Calculated properties

| compound | space group | case | theory | remark | net magnetization [μB per atom] |
|---|---|---|---|---|---|
| Ba2V2Se2OF2 | I4/mmm | +1.5% uniaxial strain along [100] | LDA (VWN) | not the ground state | 0.42 |